DFT results

When a free-standing (101) film of 8 cation layers cut from polar orthorhombic (Pca21) ZrO2 (polar axis c, with 1 × (F⁻ added on the positive face and O replaced by F on the negative face) per 37 Å² cell) is calculated with LDA on r²SCAN+rVV10 geometries (remark: not checked against measurements), the surface energy (mean of both faces, relative to the crystal and free HF and H2O at 0 K) is 1.2 J m-2, the energy measured from bulk monoclinic (P21/c) and reservoirs of free HF and H2O at 0 K is 373.6 meV per cation, the bulk energy difference ΔE, parent phase minus monoclinic (P21/c) phase is 40.1 meV per cation, the ΔE per added surface charge pair vs. the bare slab (HF consumed, H2O released, ΔE < 0 is favorable) is -4.028 eV and the vacuum level on the side the polarization points toward minus that on the opposite side is -0.65 eV. We ran r²SCAN on r²SCAN+rVV10 geometries on a freestanding corundum-type Al2O3 (α phase, R-3c) nanosheet with (01-12) faces and a thickness of 8 cation layers (indexed with a = 4.8 Å, b = 4.8 Å, c = 13.0 Å, clean slab biaxially strained by +2%) (remark: not checked against measurements) and found that its surface energy (mean of both faces, relative to the equally strained crystal) is 1.9 J m-2, its energy relative to the bulk α (corundum, R-3c) phase without strain is 397.5 meV per cation, its energy of the equally strained crystal that it was cut from relative to the bulk α (corundum, R-3c) phase without strain is 21.2 meV per cation and its magnitude of the vacuum-level step across the film is 0.00 eV. We ran r²SCAN on r²SCAN+rVV10 geometries on an unsupported 8-cation-layer Hf0.5Zr0.5O2 (-101) slab cleaved from the monoclinic P21/c phase (Hf planes alternating with Zr planes, H2O coverage: 4 per 35 Å² cell on each face) (remark: the same calculation in r2SCAN+rVV10 missed its lab check) and found that its surface energy (mean of both faces, relative to the crystal and free H2O at 0 K) is -0.6 J m-2 and its binding energy per adsorbed H2O relative to the pristine film (negative for favorable binding) is -1.174 eV. When an unsupported 3-cation-layer HfO2 (-111) slab cleaved from the monoclinic P21/c phase (lateral cell dimensions optimized, as-cut areas used, no adsorbates) is calculated with PBEsol on r²SCAN+rVV10 geometries (remark: not checked against measurements), the surface energy (mean of both faces) is 1.1 J m-2, the energy with respect to the bulk monoclinic (P21/c) phase is 511.3 meV per cation and the magnitude of the vacuum-level step across the film is 0.00 eV. When the (301) surface of CoSi (P213) (outer planes as cut: Si/Si/Co/Co at depths of 0.0/0.1/0.4/0.6 Å) is calculated with RPBE//rev-vdW-DF2 (remark: not checked against measurements), the surface energy is 2.1 J m-2. We ran rev-vdW-DF2 on the RhSi (111) surface (Pnma) (outer planes as cut: Rh/Si2/Rh/Si at depths of 0.0/0.1/0.3/0.4 Å, axes: 5.6 × 3.1 × 6.4 Å) (remark: not checked against measurements) and found that its surface energy is 2.3 J m-2. We ran optB88-vdW//rev-vdW-DF2 on the TiSi (011) surface (Pnma) (outer planes as cut: Si2/Ti2/Ti2/Si2 at depths of 0.0/0.8/1.5/2.3 Å, axes: 6.5 × 3.6 × 5.0 Å) (remark: not checked against measurements) and found that its surface energy is 2.2 J m-2. We ran r²SCAN+rVV10 on the 6-cation-layer rutile (P42/mnm) SnO2(100) slab in vacuum ((2×1) cell, NH-for-O substitution at a coverage of 2 per 30 Å² on each side) (remark: not checked against measurements) and found that its surface energy (mean of both faces, relative to the crystal and free NH3 and H2O at 0 K) is 2.1 J m-2, its energy relative to the bulk rutile (P42/mnm) phase and free NH3 and H2O at 0 K is 660.2 meV per cation and its reaction energy relative to the bare film per O replaced by NH, with NH3 consumed and H2O released (negative if favorable) is 0.385 eV. When the 6-cation-layer rutile (P42/mnm) TiO2(101) slab in vacuum (clean film held at -2% biaxial lattice strain) is calculated with LDA on r²SCAN+rVV10 geometries (remark: not checked against measurements), the surface energy (mean of both faces, relative to the equally strained crystal) is 1.4 J m-2 and the magnitude of the vacuum-level step across the film is 0.00 eV. When a free-standing (0001) film of 2 cation layers cut from hexagonal (P-3m1) La2O3 (pristine surface, indexed using lattice parameters 3.9, 3.9 and 6.1 Å) is calculated with r²SCAN on r²SCAN+rVV10 geometries (remark: not checked against measurements), the surface energy (mean of both faces) is 0.8 J m-2, the energy relative to the bulk hexagonal (P-3m1) phase is 661.3 meV per cation and the magnitude of the vacuum-level step across the film is 0.00 eV. When the Ir (100) surface (Fm-3m) (assuming the surface does not reconstruct) is calculated with RPBE on rescaled PBEsol geometries (remark: not checked against measurements), the surface energy is 2.6 J m-2. We ran RPBE//rev-vdW-DF2 on the Rh2Si (102) surface (Pnma) (outer planes as cut: Rh/Si/Si2/Si at depths of 0.0/0.2/0.4/0.6 Å, axes: 5.5 × 3.9 × 7.4 Å) (remark: not checked against measurements) and found that its surface energy (at mid-range chemical potentials) is 1.8 J m-2. When the (211) surface of Al3Ti (I4/mmm) (outer planes as cut: Ti/Al/Al/Al at depths of 0.0/0.4/0.8/1.3 Å, axes: 3.8 × 3.8 × 8.6 Å) is calculated with r²SCAN+rVV10//rev-vdW-DF2 (remark: not checked against measurements), the surface energy (at mid-range chemical potentials) is 2.5 J m-2. We ran r²SCAN+rVV10 on rescaled PBEsol geometries on the NiSi2 (112) surface (fluorite structure, unreconstructed, terrace ending in a whole Si-Ni-Si layer, vicinal to (111), lowest-energy edge termination in PBEsol at midway chemical potentials, whose least coordinated atom is Si with 5 neighbours, stoichiometric) (remark: not checked against measurements) and found that its surface energy is 1.6 J m-2. We ran LDA on rescaled PBEsol geometries on the Mo (210) surface (Im-3m) (off-cut from (110), not reconstructed) (remark: not checked against measurements) and found that its surface energy is 3.6 J m-2. In experiments on Mo (bcc, Im-3m), the mean surface energy is 2.2 J/m². When the (01-11) surface of Ni2Al3 (P-3m1) (outer planes as cut: Ni/Al/Ni/Al at depths of 0.0/0.5/1.1/1.4 Å, axes: 4.0 × 4.0 × 4.9 Å) is calculated with optB88-vdW//rev-vdW-DF2 (remark: not checked against measurements), the surface energy (at mid-range chemical potentials) is 2.6 J m-2. We ran LDA on rescaled PBEsol geometries on the RuAl (201) surface (Pm-3m) (unreconstructed, vicinal to Al-ended (100), second lowest-energy edge termination in PBEsol at midway chemical potentials, whose least coordinated atom is Al with 8 neighbours, with 0.5 fewer Al atoms per period than the crystal and its terraces would have) (remark: not checked against measurements) and found that its surface energy (chemical potentials midway between the pure elements' limits) is 2.2 J m-2. We ran PBEsol on r²SCAN+rVV10 geometries on a free-standing (110) film of 10 cation layers cut from zinc blende (F-43m) AlN (indexed using lattice parameters 4.4, 4.4 and 4.4 Å, 2×2 simulation cell, 3 HF per 54 Å² added to each of the two surfaces) (remark: not checked against measurements) and found that its surface energy (mean of both faces, relative to the crystal and free HF at 0 K) is -0.4 J m-2, its energy relative to bulk wurtzite (P63mc) and isolated HF at 0 K is -15.4 meV per cation, its energy of the crystal that it was cut from relative to the bulk wurtzite (P63mc) phase is 44.7 meV per cation and its binding energy per adsorbed HF relative to the pristine film (negative for favorable binding) is -3.155 eV. We ran PBEsol on r²SCAN+rVV10 geometries on a freestanding 10-cation-layer (010) slab cleaved from bulk C2/m β-Ga2O3 (indexing cell 12.2 Å × 3.0 Å × 5.8 Å, H2O uptake of 2 per 69 Å² per side) (remark: the same calculation in r2SCAN+rVV10 missed its lab check) and found that its surface energy (mean of both faces, relative to the crystal and free H2O at 0 K) is 0.6 J m-2 and its binding energy per adsorbed H2O relative to the pristine film (negative for favorable binding) is -1.688 eV. We ran PBEsol on r²SCAN+rVV10 geometries on the 6-cation-layer rutile (P42/mnm) GeO2(101) slab in vacuum (unpassivated) (remark: not checked against measurements) and found that its surface energy (mean of both faces) is 1.6 J m-2, its relative energy with respect to the bulk rutile phase (P42/mnm) is 387.3 meV per cation and its magnitude of the vacuum-level step across the film is 0.01 eV. We ran one-shot HSE06 on r²SCAN+rVV10 orbitals and geometries on a wurtzite GaN (11-20) slab model (space group P63mc, 10 cation layers, no substrate) (clean film held at +2% biaxial lattice strain) (remark: not checked against measurements) and found that its surface energy (mean of both faces, relative to the equally strained crystal) is 1.8 J m-2, its energy relative to the bulk wurtzite (P63mc) phase without strain is 350.5 meV per cation and its energy of the equally strained crystal that it was cut from relative to the bulk wurtzite (P63mc) phase without strain is 25.0 meV per cation.